Computed values

* H atom in an interstitial position near the boundary between orthorhombic HfO2(100) and amorphous SiO2, depth 4.0 Å in o-HfO2 (from interface 2), 1 O neighbours at q = +1, 3 Hf neighbours at q = -2: hybrid DFT (HSE06) (remark: one site in one model; the H stays a proton, with its electrons on the stack's own atoms; this method missed its lab check) isotropic Hf-177 hyperfine coupling of the atom with the most spin (charge state 0) 35.5 MHz